Calculated properties

When an O atom (bonded to 2 Si at 1.61 Å with an angle of 142°; 4.1 Å from the defect's centre; 3.6 Å into the amorphous SiO2 from the interface) at a Si dangling bond (backed by three O) (charge 0; spin moment 1 μB; 4.3 Å into the amorphous SiO2 from the interface) in a stack of Si0.75Ge0.25(110)/SiO2 heterostructure with the Si0.75Ge0.25 epitaxially strained to Si is calculated with r2SCAN ΔSCF on HSE06 geometries (remark: atoms' shifts narrowly missed their lab check; one small model of the interface; the mean of any spin-split line), the O 1s BE shift (reference: mean peak position inside the amorphous SiO2, defect absent) is -0.15 eV.
When an isolated slab with 3 metal-atom layers built from bulk P21/c ZrO2 in the (100) orientation (bare) is calculated with r2SCAN+rVV10 (remark: not checked against measurements; the k-mesh can miss a band edge), the electron affinity from the bulk band edge for the surface with the higher vacuum level is 3.78 eV and the depth of the bulk conduction band minimum below vacuum on the lower-vacuum-level side is 2.61 eV.
We ran HSE06 on r2SCAN geometries on an O atom (bonded to 2 Ga and 2 Zn; 3.38 Å from the defect) at interstitial H (charge -1; as a hydroxyl; nearest metals Ga at 2.5 Å, In at 2.8 Å, Zn at 3.1 Å, Ga at 3.2 Å and Zn at 5.4 Å) in amorphous InGaZnO4 of low density (5.24 g/cm³) (remark: such values missed their lab check; a learned potential made the glass; it may ionize in a larger cell; metals trap two of the electrons, and in HSE06 such forms are almost never as stable as charge +1; includes a lasting rearrangement of the glass) and found that its ¹⁷O quadrupolar coupling constant C_Q is 3.95 MHz.
We ran B2GP-PLYP-D3(BJ)//ωB97X-D3(BJ) on the dissociative attachment of a free electron to SnCl3Br (gas phase, products SnCl3⁻ and Br) (remark: not checked against measurements) and found that its reaction threshold energy from thermochemistry at 0 K is -1.13 eV.
When gaseous BMe2(NCO) (name: (isocyanato)dimethylborane) is calculated with B2GP-PLYP-D3(BJ)//ωB97X-D3(BJ) (remark: not checked against measurements), the ionization energy without geometry relaxation is 10.53 eV and the adiabatic IE is 9.91 eV.
When HN(CH3)2 on the N/Ti-terminated (100) surface of TiN is calculated with rev-vdW-DF2 (remark: this method missed its lab check), the ΔE_ads (negative for stable adsorption) is -1.03 eV and the formation energy (gas-phase references: CH4, NH3, H2) is 0.86 eV.
When an unsupported 8-cation-layer Hf0.5Zr0.5O2 (112) slab cleaved from the tetragonal P42/nmc phase (indexed on a 3.6 × 3.6 × 5.2 Å cell, Hf and Zr in alternate planes, with 5 H2O taken up on each face per 37 Å² cell) is calculated with r2SCAN on r2SCAN+rVV10 geometries (remark: not checked against measurements; the film left that phase as it relaxed, and what it became depends on the search; some molecules are loosely bound and turn easily; sensitive to the arrangement of H), the magnitude of the vacuum-level offset between the two faces is 0.01 eV.
We ran ωB97M-V/SMD//B3LYP-D4 with no outer waters on the aqueous equilibrium [Ti(OH)4(H2O)2] + C4H6O6 ⇌ [Ti(C4H4O6)(OH)2(H2O)2] + 2 H2O (ligand, in any protonation state: L-tartrate) (remark: not checked against measurements, and ωB97M-V/SMD's mean absolute error on binding constants is 8.1 log units) and found that its base-10 logarithm of the equilibrium constant at 25 °C is 10.6 and its standard Gibbs free energy change for the reaction at 25 °C is -60.8 kJ/mol.
We ran HSE06 on r2SCAN geometries on an O atom (bonded to 4 In at 2.05 to 2.31 Å) in amorphous In2O3 (defect-free, quenched sample 3) (remark: such values missed their lab check; a learned potential made the glass) and found that its ¹⁷O quadrupolar coupling constant C_Q is 2.50 MHz.
When the reaction SiH3F* → SiH3* + F* on Si-terminated Mo5Si3(110) is calculated with harmonic transition-state theory on rev-vdW-DF2 (remark: this method missed its lab check on barriers; it probably has a faster way to split), the log10(k_f/s⁻¹) at 200 °C is 0.2, the log10(k_f/s⁻¹) at 300 °C is 2.4, the log10(k_f/s⁻¹) at 400 °C is 3.9, the log10 of the reverse rate constant in s⁻¹ at 300 °C, per site at unit coverages is 1.3 and the common logarithm of the reaction probability per molecule striking the surface from the gas at 300 °C is -3.4.
When the band of the antisymmetric Si-H stretch of SiH2 bonded to Ge and Si (one mode per cell) at the reacting site after the step Si2H6(g) → Si2H5* + H* (at the two atoms of one dimer (bare Si and bare Ge)) on Si(001)-2×1 with all other surface sites capped by H (2.4 nm² cell) is calculated with r2SCAN+rVV10 (remark: the product may have lower forms), the mean length of the bonds involved in the stretch is 1.488 Å and the Cartesian interatomic force constant along the bond is 16.5 eV/Å².
We ran RPBE on rescaled PBEsol geometries on a free-standing 1.06 nm diameter [111] nanowire of CoAl in Pm-3m (38 atoms per repeat, as Al19Co19) and found that its largest atomic moment, m_max is 0.84 Bohr magnetons, its minimum local magnetic moment (negative if antiparallel to the largest) is -0.02 Bohr magnetons and its net magnetic moment per 38-atom cell (sum of atomic moments) is 9.45 Bohr magnetons.
When B4Ti3 in Immm, #71 is calculated with LAK (remark: not checked against measurements), the a-axis ρ₀λ figure of merit in the constant-mean-free-path approximation is 8.68 ×10⁻¹⁶ Ω m², the ρλ along the b axis at constant λ is 19.6 ×10⁻¹⁶ Ω m², the ρλ along the c axis at constant λ is 22.2 ×10⁻¹⁶ Ω m² and the (ρ₀λ)_avg, average over transport directions, constant mean free path is 14.2 ×10⁻¹⁶ Ω m².
When the band of the Hf-O stretch of OH bonded to Hf (one mode per cell) at the reacting site before the step (O)2HfCl2* + H2O → (O)2HfCl(OH)* + HCl (earlier: HfCl4 binds at O-H and loses Cl as HCl, then the grafted group loses Cl as HCl to another O-H) on hydroxylated monoclinic HfO2(-111), with 2.3 terminal OH and 2.3 bridging OH per nm² (1.3 nm² cell) is calculated with rev-vdW-DF2 (remark: not checked against measurements), the I_IR per cell (E ⊥ surface) is 25 km/mol.
We ran ωB97M(2)//PBE0-D3(BJ) on the gas-phase reaction Nb(iPr)F4 → NbF4 + iPr (remark: not checked against measurements) and found that its bond dissociation energy at 298 K (as an enthalpy) is 214.1 kJ/mol.
When an In atom (bonded to 5 O; to 6 O without the defect; 3.15 Å from the defect) at interstitial H (charge -1; as H on metal; nearest metals In at 1.8 Å, In at 2.1 Å, In at 2.9 Å, In at 2.9 Å and In at 3.2 Å) in amorphous phase of In-Ga-Zn-O with 10:1:1 cation stoichiometry is calculated with HSE06 on r2SCAN geometries (remark: such values missed their lab check, which had only other elements; a learned potential made the glass; usually not the lowest form at this charge), the ¹¹⁵In NQCC (C_Q) is 112 MHz.
We ran PBE0-D3(BJ)/SMD//B3LYP-D4 on the reaction of the silicon oxynitride model cluster Si(OSiH3)(NH2)2-NHSiH3 with H3PO4 in water to break the Si–N bond (3 further explicit waters, etchant at 1 mol/L, associative path) (remark: this method missed its lab check; probably overstates the barrier, as another protonated group would leave first; ωB97M-V's Si-N barriers are far below those from measured etch rates) and found that its free energy of activation ΔG_act (25 °C, max. rise from reactants or any prior minimum) is 36.6 kJ/mol and its lg(k/s⁻¹) per bond from Eyring theory at 25 °C and c(etchant) = 1 mol/L is 6.4.
We ran transition-state theory on optB88-vdW//r2SCAN+rVV10 on the reaction O-H* + MoCl5 → O-MoCl4* + HCl at a full inhibitor layer of ethanethiol (bound by EtSH + OH* → C2H5S* + H2O; 4.5 per nm²), less one molecule per cell, on amorphous Al2O3 with 7.2 OH/nm² (1.11 nm² cell, gas at 10 Pa) (remark: not checked against measurements; one patch of a glass that a learned potential made; the slab has a lower form; with estimated vibrations) and found that its Arrhenius activation energy of the reaction from the adsorbed state at 400 °C is 0.79 eV, its decadic logarithm of the rate coefficient in s⁻¹ for reaction out of the adsorbed state at 400 °C is 7.3, its log10(k_rev/s⁻¹) at 400 °C is 9.0 and its log10 γ (γ = reaction probability per collision) at 400 °C is -0.2.
When the first transition state in the aqueous cleavage of the Si-N bond of Si(NH2)3-NHSiH3 (a cluster model of silicon nitride) by water (helped by ethylenediamine) (3 further explicit waters, etchant at 1 mol/L, associative path; at this point: Si-O forms) is calculated with ωB97M-V/SMD//B3LYP-D4, the Si-N WBO (bond to leaving group) is 0.76, the IAO-derived charge of the silicon center is 1.71 e, the charge of the departing N atom in the intrinsic atomic orbital basis is -1.18 e and the Wiberg index of the developing Si···O bond is 0.20.
When the reaction O-H* + O-AlMe(OiPr)* → (O)2Al(OiPr)* + CH4 (later ligand exchange; following O-H* + AlMe2(OiPr) → O-AlMe(OiPr)* + CH4; the grafted Al is bonded to one O and one OH of the surface) on amorphous SiO2 with 4.1 OH per nm² (1.45 nm² cell) is calculated with transition-state theory on ωB97M-V//r2SCAN+rVV10 (remark: r2SCAN+rVV10 missed its lab check on barriers; a higher saddle may lie on the way; one patch of a glass that a learned potential made), the log10 of the rate constant in s⁻¹ at 100 °C is -0.1, the log10 of the rate constant in s⁻¹ at 200 °C is 2.5, the log10 of the rate constant in s⁻¹ at 300 °C is 4.2 and the log10 of the rate constant in s⁻¹ at 400 °C is 5.4.
When gaseous Ta(OH)2 (name: dihydroxotantalum) is calculated with binary-encounter-Bethe (BEB) theory on Hartree-Fock orbitals with an ωB97M-V threshold (remark: not checked against measurements; Hartree-Fock's electronic state may differ from DFT's; a ground state's spin is unsure), the maximum total electron ionization cross section σ_max is 8.96 Å² and the incident electron energy at maximum ionization cross section is 74 eV.
We ran RPBE on r2SCAN geometries on Si migration by the vacancy mechanism in CuAl2 in I4/mcm (on Al's site, paired with a vacancy of Al) (remark: the same calculation in r2SCAN missed its lab check; an upper bound) and found that its activation energy of diffusion at a fixed vacancy concentration is 0.64 eV.
We ran HSE06 (partly with r2SCAN force constants) + T-matrix and Boltzmann transport on P on Ga's site in zinc-blende GaAs in F-43m (neutral, 1e20 defects/cm³) (remark: the same calculation in r2SCAN missed its lab check; from a small supercell, whose images affect the defect strongly; the force constants are rough) and found that its average inverse relaxation time for phonon-defect scattering at 0.5 THz is 1.3 ns⁻¹, its average inverse relaxation time for phonon-defect scattering at 1 THz is 64 ns⁻¹, its average inverse relaxation time for phonon-defect scattering at 1.5 THz is 290 ns⁻¹, its average inverse relaxation time for phonon-defect scattering at 2 THz is 110 ns⁻¹, its average inverse relaxation time for phonon-defect scattering at 3 THz is 51 ns⁻¹ and its average inverse relaxation time for phonon-defect scattering at 4 THz is 25 ns⁻¹.
When the aqueous oxidation of the Si-H bond of SiH3-H by H2O2 (3 further explicit waters, etchant at 1 mol/L, one-step oxidation) is calculated with ωB97M-V/SMD//B3LYP-D4 (remark: this method missed its lab check; the change with temperature is unreliable), the free energy of activation ΔG_act (80 °C, max. rise from reactants or any prior minimum) is 149.3 kJ/mol and the lg(k/s⁻¹) per bond from Eyring theory at 80 °C and c(etchant) = 1 mol/L is -9.2.